Calculated properties

crystal  space group  theory  result
Al2SnAs2  R-3m  r2SCAN+rVV10  ρ 4.57 g/cm³; formation energy ΔEcp relative to the most competing phases 342 meV atom⁻¹; crystal binding energy relative to isolated atoms 3.56 eV atom⁻¹; density of states at the Fermi level 0.17 per eV per atom
tetragonal Fe4Nb2Hf2Ge3Si4(100)  I4/mmm  r2SCAN  surface energy 1.80 J/m^2
orthorhombic RuNiZnO4  Imma  r2SCAN+U  E_f -1.38 eV atom⁻¹
trigonal Pd3H2  P-3m1  r2SCAN  bulk modulus 165 GPa